{"formula": "antifluorite Mg₂C", "case": "+0.75% (110) biaxial strain", "xc": "DFT-LDA", "low-frequency dielectric constant": 16}
{"formula": "La2 O3", "sg": "P4₂/mcm", "xc": "DFT (PBEsol)", "low-frequency dielectric constant": 19, "measured": "La2 O3 (P-3m1): static permittivity 30 (approximate value)"}
{"formula": "C1 Ca1 Cs1 F1 O3", "sg": "P6̄m2", "xc": "DFT (PBEsol)", "low-frequency dielectric constant": 10}
{"formula": "Cl6 K2 La1 Rb1", "sg": "R3", "case": "+3% uniaxial deformation along [0001]", "xc": "DFT (r2SCAN)", "low-frequency dielectric constant": 5}